First-principles data

## van der Waals heterostructure of monolayer PtS2 on polar monolayer Ga2Te3 (α-In2Se3 structure), 2×2 on √3×√3 cells, rotated by 30°, the polar layer strained to fit, the polar layer's dipole away from PtS2, which lies on its sixfold side
rev-vdW-DF2 results
remark: not checked against measurements; rough, as the gap is nearly or fully closed
E_VBM − E_vac (top side): -5.470 eV
EC − E_vac,top: -5.384 eV

## quartz (SiO2) in P3221, pair made of a Hf substitutional on Si and a F interstitial defect, net spin 0 μB at charge +1 and 1 μB at charge 0, in a metastable form at charge +1
DD-r2SCAN results
remark: the same atoms are lower as another defect
mass-weighted atomic displacement between the relaxed +1 and 0 charge states: 6.41 amu^½ Å
largest single-atom relaxation between charge states +1 and 0: 0.95 Å

## ZnInGaO4 in R3m, Br on O's site, ordered model, (1 Ga + 3 Zn)-coordinated O site, charge +1, no free-carrier scattering, 1e20 defects/cm³
HSE06 (partly with r2SCAN force constants) + T-matrix and Boltzmann transport results
remark: the same calculation in r2SCAN missed its lab check on dopants that give free carriers; the real, disordered material conducts heat much less well
average phonon-defect scattering rate at 0.5 THz due to the mass difference only: 0.0048 ns⁻¹
average phonon-defect scattering rate at 1 THz due to the mass difference only: 0.082 ns⁻¹
average phonon-defect scattering rate at 1.5 THz due to the mass difference only: 0.49 ns⁻¹
average phonon-defect scattering rate at 2 THz due to the mass difference only: 1.8 ns⁻¹
average phonon-defect scattering rate at 3 THz due to the mass difference only: 10 ns⁻¹
average phonon-defect scattering rate at 4 THz due to the mass difference only: 28 ns⁻¹

## amorphous In-Ga-Zn oxide (In:Ga:Zn = 1:1:2), Ga atom (bonded to 4 O; 2.70 Å from the defect) at an O vacancy (charge +2; the missing O was bonded to 1 Ga and 3 Zn; nearest metals Zn at 2.2 Å, Zn at 2.3 Å, Zn at 2.3 Å, Ga at 2.7 Å and Zn at 3.2 Å)
r2SCAN results
remark: not checked against measurements; a learned potential made the glass; without the cell's charged background, about 0.2 eV higher per unit of positive charge; with the core hole its sign may differ
Ga 1s XPS binding energy shift (initial-state approximation) referenced to the mean of all Ga sites in the defect-free film: 0.42 eV
initial-state Ga 1s core-level shift (CLS) from the same atom's binding energy in the pristine structure: 0.58 eV

## diamond cubic Si in Fd-3m, C on Si's site next to interstitial N, net spin 1 μB at charge 0 and 0 μB at charge -1
r2SCAN results
remark: such barriers missed their lab check, and real ones can be far lower
classical electron capture barrier at charge 0 from the configuration coordinate diagram: 0.01 eV
Marcus-theory energy barrier to electron capture, initial charge 0: 0.01 eV
Marcus hole-capture barrier, q = -1: 0.62 eV

## β-phase Ga2O3(-201) with an amorphous Al2O3 overlayer, Al atom (bonded to 4 O at 1.85 to 1.93 Å; 1.7 Å from the defect's centre; 4.1 Å into the amorphous Al2O3 from the interface) at an O vacancy (charge 0; 4.4 Å into the amorphous Al2O3 from the interface) in a stack
HSE06 ΔSCF results
remark: atoms' shifts narrowly missed their lab check; one small model of the interface; the glass has partly ordered; the frozen core made Al's shifts 12% off in test molecules
ΔBE(Al 2p) vs. the interior mean of defect-free amorphous Al2O3: -0.98 eV

## dissociation of adsorbed Al(CH2CHCH2)I into adsorbed AlI and CH2CHCH2 on the Al-terminated Ni2Al3(10-11) surface
RPBE//rev-vdW-DF2 results
barrier height from the adsorbed reactant to the transition state: 0.68 eV

## slab model of the antipolar orthorhombic Pbca HfO2 (001) surface (free-standing, 6 cation layers), indexed on a 10.0 × 5.2 × 5.0 Å cell, bare, doped with 1 Al for Hf and 1 interstitial H per 52 Å² cell, dopants in the outermost cation layer
r2SCAN on r2SCAN+rVV10 geometries results
remark: the same calculation in r2SCAN+rVV10 missed its lab check
segregation energy E_seg relative to the slab centre (negative = favourable): -2.132 eV per Al

## ZnO, Ir substitutional on Zn, charge +1, spin 1, about Cs symmetry
HSE06 results
total spin population on the Ir atoms: 1.42 electrons
total spin population on the O atoms: 0.52 electrons
total spin population on the Zn atoms: 0.06 electrons

## cubic W in Im-3m, Ir diffusion via vacancies, on W's site, paired with a vacancy of W
PBEsol on r2SCAN geometries results
remark: the same calculation in r2SCAN missed its lab check on differences between solutes
activation energy for diffusion including vacancy formation, thermal equilibrium vacancies: 4.36 eV
diffusion activation energy at constant vacancy concentration: 0.95 eV

## monoclinic HfO2, pair made of a Sn substitutional on Hf and an Y substitutional on Hf, charge 0, spin 1/2, about C1 symmetry, nucleus: O with 3 Hf at 2.05 to 2.13 Å, 2.74 Å from the atom with the most spin
r2SCAN on HSE06 geometries results
remark: the sign means little, as η is near 1
¹⁷O CQ: -0.45 MHz

## the gas-phase dissociative ionization e⁻ + TaO(OH)(OtBu)2 → Ta(OH)(OtBu)2 + O⁺ + 2 e⁻
ωB97M-V//ωB97X-D3(BJ) results
remark: not checked against measurements
minimum energy thermochemically required for the reaction at 0 K: 21.64 eV

## one Ta atom on free-standing monolayer 1H-MoS2 with two S vacancies, one in each face and as close as they can be, at 6% biaxial tension
HSE06+rVV10 on r2SCAN+rVV10 geometries results
remark: not checked against measurements; leaving the opening costs more
energy barrier for passing through the monolayer from the landing site: 1.15 eV

## monoclinic ZrO2 in P21/c, N on O's site next to Si on Zr's site, charge 0, spin 1/2, on the O site with 4 Zr at a mean 2.21 Å, about C1 symmetry
PBEsol on HSE06 geometries results
remark: this charge is never the stable one
total spin population on the N atoms: 0.69 electrons
total spin population on the O atoms: 0.29 electrons
total spin population on the Si atoms: 0.00 electrons
total spin population on the Zr atoms: 0.02 electrons

## SiH2Cl2* dissociation into SiHCl2* and H* on Si-terminated NiSi2(111) with 8.7 preadsorbed Cl atoms per nm², 1.15 nm² cell
r2SCAN+rVV10//rev-vdW-DF2 results
remark: the same calculation in rev-vdW-DF2 missed its lab check on clean surfaces' barriers; the surface itself rearranges
barrier height from the adsorbed reactant to the transition state: 2.00 eV
ETS relative to the gas-phase reactant: 1.75 eV

## a Ge vacancy near the interface of SiO2 on Si0.5Ge0.5(001) strained to Si, 2.0 Å into the Si0.5Ge0.5 from interface 2, at a site bonded to 1 Ge + 3 Si
HISS results
remark: one site in one model; a nearby site is lower; a lower state of another sort isn't counted; the defect moves or rebonds away from this site; includes a wider rearrangement of the stack; not converged with the cell's size; the same calculation in HSE06 missed its lab check
U_eff (q = -1): -0.10 eV

## Al2O3 on a 4H-SiC(0001) substrate, Al atom (bonded to 5 O at 1.88 to 2.05 Å; 4.1 Å from the defect's centre; 2.1 Å into the amorphous Al2O3 from the interface at the Si face (0001) of 4H-SiC) at interstitial H (charge +1; 4.0 Å into the amorphous Al2O3 from the interface at the Si face (0001) of 4H-SiC) in a stack
r2SCAN ΔSCF on HSE06 geometries results
remark: atoms' shifts narrowly missed their lab check; one small model of the interface; the frozen core made Al's shifts 12% off in test molecules
Al 2p core-level shift relative to the same atom in the defect-free structure: 0.45 eV

## reaction SiH3Cl* → SiH3* + Cl* on Si-terminated TaSi2(10-12) precovered with 9.2 Cl per nm², 1.53 nm² cell
harmonic transition-state theory on optB88-vdW//rev-vdW-DF2 results
remark: the same calculation in rev-vdW-DF2 missed its lab check on clean surfaces' barriers; the surface itself rearranges; the layer rearranges into a lower form than its reference; the layer has a lower arrangement that the search missed; the barrier may be too high, as the path starts above the reactants' lowest state; counts from the reactant's rearranged layer; the top may be too high, as its layer is in a higher form than the reactant's; may include a further rebuilding of the surface; the layer is metastable
log10 of the forward rate coefficient in s⁻¹ at 200 °C: -21.0
log10 of the forward rate coefficient in s⁻¹ at 300 °C: -15.5
log10 of the forward rate coefficient in s⁻¹ at 400 °C: -11.6

## reaction Ru(dmbd)(CO)3* → Ru(CH3C(CH2)C(CH2)CH2)(CO)3* + H* on Al-terminated RuAl(100) precovered with 22.3 Ru per nm², 1.61 nm² cell, dmbd: 2,3-dimethylbutadiene
r2SCAN+rVV10//rev-vdW-DF2 results
remark: the same calculation in rev-vdW-DF2 missed its lab check on clean surfaces' barriers; may include the slab's own magnetism; the search may have missed a lower arrangement of the layer; it binds differently on the clean surface
change in transition-state energy from the clean surface, with both energies relative to the gas: -4.71 eV

## near-interface Si dangling bond with two O and one Si back-bonds at SiO2 on Si(110), 1.4 Å into the amorphous SiO2 from interface 1, total charge 0, reaction: Si-H + NH3 → Si-NH2 + H2
r2SCAN results
remark: one path at one site in one model; an end point may not be fully relaxed; the path dips below its start; not checked against measurements
initial-state energy relative to the isolated neutral passivated site and gas-phase NH3: 0.85 eV

## wurtzite Al0.75Sc0.25N co-doped with Mg (2.08% of cation sites) and Hf (2.08% of cation sites), stress-free, one quasi-random Al34Sc12HfMgN48 cell, lowest unconstrained path found for polarization reversal in 48 formula units
r2SCAN+rVV10 results
transition-state volume per cation: 22.95 Å^3
c/a ratio in the transition-state geometry: 1.533
calculated band-gap energy (at the transition state): 3.23 eV

## Ga2O3 with an amorphous structure, Ga atom (bonded to 5 O; 2.88 Å from the defect) at interstitial H (charge -1; as a hydroxyl; nearest metals Ga at 2.5 Å, Ga at 2.5 Å, Ga at 2.7 Å, Ga at 2.9 Å and Ga at 3.1 Å)
HSE06 on r2SCAN geometries results
remark: such values missed their lab check; a learned potential made the glass; metals trap two of the electrons
⁷¹Ga QCC (C_Q): -22.0 MHz

## elementary step CH3CH2OH* → CH3CH2O* + H* on PF3-covered Ru(0001) with 2.9 preadsorbed PF3 per nm², 1.02 nm² cell
RPBE//rev-vdW-DF2 results
remark: not checked against measurements
reaction energy E_rxn, non-interacting separate adsorbates: -0.40 eV

## bixbyite In2O3 in Ia-3, Ti on In's site next to interstitial O, charge +2, spin 1/2, on the In site with 6 O at a mean 2.19 Å, about C1 symmetry, nucleus: In with 6 O at 2.08 to 2.29 Å, 3.21 Å from the atom with the most spin
r2SCAN on HSE06 geometries results
remark: the isotropic part lacks core polarization
isotropic hyperfine coupling constant a_iso for ¹¹⁵In: -21.8 MHz
¹¹⁵In dipolar hyperfine coupling T (A∥ = A_iso + 2T): -0.47 MHz

## gas-phase dissociative ionization e⁻ + FeCpEt(CO)2 → FeEt(CO)2 + Cp⁺ + 2 e⁻
B2GP-PLYP-D3(BJ)//ωB97X-D3(BJ) results
remark: not checked against measurements; spin-contaminated
minimum energy thermochemically required for the reaction at 0 K: 11.78 eV

## pristine (110) facet of Mo, ordered monolayer of the carboxylic acid C12H25NO2 (R-COOH → RCOO* + ½ H2, R = 11-aminoundecyl), 3.58 molecules per nm², 1 per cell
optB88-vdW on rev-vdW-DF2 geometries results
remark: not checked against measurements; a carboxylate has bent over, and binds through its carbon too
energy of reaction per attached molecule starting from the unfunctionalised substrate and the gas (negative if downhill): -3.74 eV

## reaction Ta(NH3)Cp(CO)* → Ta(NH3)(Cp)* + CO* on N-terminated ε-TaN(10-11)
rev-vdW-DF2 results
remark: this method missed its lab check
barrier height from the adsorbed reactant to the transition state: 0.79 eV

## SiHI2 adsorbed on Ni-terminated δ-Ni2Si(100) (axes b < a < c) precovered with 2.9 CH2CHCH2 per nm², 1.05 nm² cell
rev-vdW-DF2 results
remark: the layer rearranges into a higher form than its reference, and a lower one may exist
smallest bond length between I of the adsorbate and Ni of the surface: 2.58 Å
smallest bond length between Si of the adsorbate and Ni of the surface: 2.26 Å
nearest-neighbor distance from adsorbate Si to surface Si: 2.80 Å
longest I–Si bond in the adsorbed species: 2.81 Å
internal Si-H bond length of the adsorbate: 1.48 Å

## AlN, Co interstitial defect, charge +1, 2 unpaired electrons, no free-carrier scattering, 1e20 defects/cm³, averaged over directions
r2SCAN + T-matrix and Boltzmann transport results
remark: this method missed its lab check on dopants that give free carriers; the defect's scattering is probably a little low; leaves out scattering by the defect's spin or reorientation
lattice thermal conductivity κL at 300 K for a boundary mean free path of 20 nm: 27.8 W/m-K
lattice thermal conductivity κL at 300 K for a boundary mean free path of 100 nm: 56.6 W/m-K
lattice thermal conductivity κL at 300 K for a boundary mean free path of 1000 nm: 95.0 W/m-K

## c-BN, B antisite on the N site, charge +3, spin 1/2, about C1 symmetry, nucleus: B with 2 N at 1.58 to 1.70 Å and 3 B at 1.67 to 1.87 Å, part of the defect and with the most spin
HSE06 results
remark: this charge is never the stable one; in a test radical the isotropic part was over 25% off the all-electron value
boron-11 hyperfine tensor eigenvalue closest to zero: -2.07 MHz
intermediate-magnitude principal value of the ¹¹B hyperfine tensor: -5.96 MHz
largest-magnitude principal value of the ¹¹B hyperfine tensor: 95.8 MHz
core-polarization contribution to the ¹¹B isotropic hyperfine coupling constant: -45.4 MHz

## the reaction cyclo[C(O)CHCHCHCHCH]* → cyclo[CCHCHCHCHCH]* + O* on Rh(100)
harmonic transition-state theory on r2SCAN+rVV10//rev-vdW-DF2 results
remark: the same calculation in rev-vdW-DF2 missed its lab check on barriers
log10 of the forward rate coefficient in s⁻¹ at 200 °C: -5.2
log10 of the forward rate coefficient in s⁻¹ at 300 °C: -2.0
log10 of the forward rate coefficient in s⁻¹ at 400 °C: 0.2
log10(k_rev/s⁻¹) at 300 °C, per site at unit coverages: 3.0

## substitutionally Ga-doped MgZnO2 (Pmc21, 6.25% of Mg sites, 1.3×10²¹ cm⁻³), ordered alloy, periodic array of neutral dopants, at the undoped r2SCAN lattice, no spin-orbit coupling
HSE06 on r2SCAN geometries results
remark: this method missed its lab check
calculated Eg(charged) − Eg(neutral) for the undoped host with as many extra electrons in jellium: -0.164 eV
absorption-edge upshift ΔE (undoped host + jellium, same electron concentration n): 0.994 eV
Drude effective mass of the pure host with as many conduction electrons on a homogeneous positive background: 0.473 m₀
unscreened plasma frequency of the undoped host with the same number of electrons in a jellium background: 1.96 eV